Computed values

Al8Au3CuCa (space group C2/m) was studied in DFT (r2SCAN) (remark: doubtful: the cell and its end members may not have kept one structure), where its alloy formation enthalpy from the I4/mmm parent compounds CaCu4Al8 and CaAu4Al8 equals -6.268 meV/atom.